Calculated properties

sodium hexachloropalladate(IV) (R3̄, no. 148), sheet, 3 layers / TASK / ionization energy: 8.2 eV
Pb₂CdSSe₂ (I4mm, no. 107), (110)-oriented surface, 11.9 Å film / r2SCAN+SOC / ionization energy: 4.6 eV